wurtzite GaN with Ca on 12.5% of the cation sites and Ge on 12.5% of the cation sites, stress-free, one quasi-random Ga36Ca6Ge6N48 cell, single domain by r2SCAN (remark: not checked against measurements) -> C11 290 GPa, C12 123 GPa, C13 97 GPa, C33 305 GPa, C44 79 GPa
hydroxyl-terminated beta-Ga2O3 (010) surface carrying 5.8 OH/nm² at terminal sites and 5.8 OH/nm² at bridging sites, surface O atom (bonded to 2 Ga, and to Zr of the adsorbate; 1.6 Å below the adsorbate-free surface's top heavy atom) beside the adsorbed product of the step O-H* + ZrCp(NMe2)3 → O-Zr(C5H5)(NMe2)2* + HNMe2, θ = 0.73 nm⁻² by r2SCAN+rVV10 (remark: the product may have lower forms) -> length of the shortest oxygen–gallium bond 1.83 angstrom, length of the longest oxygen–gallium bond 1.96 angstrom, O–Zr bond length to the adsorbate 2.21 angstrom
isolated Ni atom dissolved in a-SiOC (9% C, no H), q = +1, ensemble mean over amorphous models, lowest-energy site in each by r2SCAN (remark: the glass is a bond-switching model) -> net atomic charge of Ni from Bader analysis 0.77 e, total magnetization 1 Bohr magnetons
gaseous Si(NMe2)3(OiPr), name: tris(dimethylamino)(isopropoxy)silane by G0W0@ωB97X-D3(BJ)//ωB97X-D3(BJ) -> binding energy of occupied level 13, counted from the highest, with levels of like energy grouped 15.5 eV, binding energy of occupied level 14, counted from the highest, with levels of like energy grouped 16.1 eV, binding energy of occupied level 15, counted from the highest, with levels of like energy grouped 16.5 eV, binding energy of occupied level 16, counted from the highest, with levels of like energy grouped 17.5 eV, binding energy of occupied level 17, counted from the highest, with levels of like energy grouped 19.3 eV
monoclinic HfO2 (-111) surface after fluorination (18.3 × 10¹⁴ F atoms/cm²), surface Hf atom (bonded to 5 F and 2 O, and to C of the adsorbate; 0.8 Å below the adsorbate-free surface's top heavy atom) beside intact adsorbed MgCp2, θ = 0.76 nm⁻² by r2SCAN on r2SCAN+rVV10 geometries (remark: the surface is metastable, as it has a lower form; partly dissociated, with a bond stretched by over 18%; a bond of the surface opens) -> Q_Bader of Hf (ground state) 2.69 e
adsorbate-free wurtzite-type ZnO(10-10), surface Zn atom (bonded to 3 O, and to Si of the adsorbate; 0.3 Å above the adsorbate-free surface's top heavy atom) beside the adsorbed product of the step SiCl3* → SiCl2* + Cl* (earlier: Si2Cl6 dissociates at its bond to SiCl3; SiCl3 = trichlorosilyl), θ = 0.75 nm⁻² by PBEsol ΔSCF on r2SCAN+rVV10 geometries (remark: its lab check passed, but had no case like this; the product may have lower forms) -> E_B(Zn 2p3/2) − E_B(substrate Zn 2p3/2) 0.51 eV
uncovered (110) face of tungsten, surface W atom (bonded to 10 W, and to Al of the adsorbate; level with the adsorbate-free surface's top heavy atom) beside intact adsorbed AlMe2Cl, θ = 0.88 nm⁻² by PBEsol ΔSCF on r2SCAN+rVV10 geometries (remark: its lab check passed, but had no case like this; at best metastable, as a reacted form is lower) -> W 4f7/2 binding energy (referenced to the Fermi level, calibrated to one measured line) 31.06 eV, E_B(W 4f7/2) − E_B(substrate W 4f7/2) -0.33 eV
SrTiO3 in the cubic Pm-3m structure with 6.25% of the Ti atoms replaced by Hf (1.0×10²¹ cm⁻³), periodic dopants in the neutral charge state, lattice vectors of the r2SCAN-relaxed undoped host, spin-orbit effects omitted by LAK on r2SCAN geometries (remark: not checked against measurements; forms that distort the whole host were lower) -> change in energy on doping of the lowest level arising from the conduction band edge splitting 0.041 eV, spectral weight of the lowest level of the split conduction band edge 86 %, doping-induced shift of the second-lowest level of the split conduction band edge 0.272 eV, unfolded spectral weight of the second-lowest component of the split conduction band minimum 13 %
Fe/Ag(100), single adatom at a close-packed step by transition-state theory on RPBE with r2SCAN+rVV10's prefactor (remark: the same calculation in r2SCAN+rVV10 missed its lab check on barriers; the adatom is metastable, as it's lower once it enters or rearranges the surface; the prefactor is assumed, and may be tenfold off; only a scale, as the barrier is under 3 kT) -> rate constant k(400 °C) per path for descent of the step by the exchange mechanism 2.2e+11 s⁻¹
Fe_5 cluster supported on bare rutile TiO2(110), lowest-lying isomer found, unreacted with the support by rev-vdW-DF2 (remark: the same calculation in r2SCAN+rVV10 missed its lab check; depends on the slab's thickness) -> E_b = [n E_adatom/slab − E_cluster/slab − (n − 1) E_slab]/n 0.51 eV, E_(N−1) + E_1 − E_N (adsorbed clusters and isolated adatom) 0.62 eV, energy per atom relative to the bulk metal 1.63 eV, E_b/n relative to isolated gas-phase atoms (positive = bound) 3.40 eV, E_3 + E_2 − E_N (adsorbed clusters, N the total number of atoms) 1.42 eV
subsurface interstitial N under the Mo(111) surface, the most weakly bound atom of an adsorbed layer of 5.8 N atoms/nm² (3 per cell), with the others left on the surface, most stable site 2.15 to 4.3 Å deep by RPBE on rescaled rev-vdW-DF2 geometries (remark: the same calculation in rev-vdW-DF2 missed its lab check on pure metals) -> ΔE relative to on-surface N 1.51 eV
3C-GaP, V_P–Si_Ga center, q = +1, S = 1/2, approximate Cs symmetry by HSE06 (remark: this charge is never the stable one) -> total gallium spin population 0.31 electrons, total phosphorus spin population 0.31 electrons, total silicon spin population 0.38 electrons
AlP (F-43m) with Zn on 6.25% of the Al sites (1.5×10²¹ cm⁻³), periodic array of neutral dopants, at the undoped r2SCAN lattice, no spin-orbit coupling by r2SCAN (remark: the same calculation in HSE06 missed its lab check) -> optical effective mass of the valence-band holes 0.665 m_0, unscreened plasma frequency 1.78 eV
near-surface diffusion of N deeper into Al/Ni-terminated NiAl(110), 10.0 N/nm² (7/cell), weakest-bound adatom, surface → subsurface (≤ 2.15 Å deep), most stable site of each, rest on the surface by r2SCAN+rVV10 + harmonic transition-state theory on rescaled rev-vdW-DF2 geometries and vibrations (remark: not checked against measurements; the layer reconstructs the surface, and other reconstructions may be lower; metastable, as a structure with a displaced host atom lies over 1 eV lower) -> log₁₀(k/s⁻¹) at 200 °C -6.0, log₁₀(k/s⁻¹) at 300 °C -2.7, log₁₀(k/s⁻¹) at 400 °C -0.4
amorphous TiSi2O6, reaction Ti-O + NH3 → Ti-NH2 + H-O of one molecule with one Ti-O bond, at one 2.18 Å bond picked for a low product, with the attacked Ti bonded to 6 O, and the leaving O to 3 Ti at angles of 92° and 98° to the bond by PBE0-D3(BJ) on r2SCAN+rVV10 geometries (remark: barely checked against measurements; a learned potential made the glass; other bonds change too; probably about 0.2 eV too low, to judge by coupled cluster on molecules; the search is unsure in glasses with a metal) -> relative TS energy ΔE_TS (w.r.t. the gas-phase reactant and guest-free glass) 0.15 eV
a Ge vacancy near the interface of GeO2 on Ge(001), 5.1 Å into the Ge from interface 1, at a site bonded to 4 Ge by HSE06 (remark: one site in one model; one charge is only metastable; a nearby site is lower; a lower state of another sort isn't counted; not converged with the cell's size; this method missed its lab check) -> defect level for the vertical transition from charge -3 to -4, measured from the germanium valence band edge 1.15 eV, relaxation energy after the vertical transition from charge -3 to -4 0.15 eV, defect level for the vertical transition from charge -4 to -3, measured from the germanium valence band edge 0.91 eV, relaxation energy after the vertical transition from charge -4 to -3 0.09 eV, 1D configuration coordinate offset ΔQ, charge states -3/-4 3.2 amu^½ Å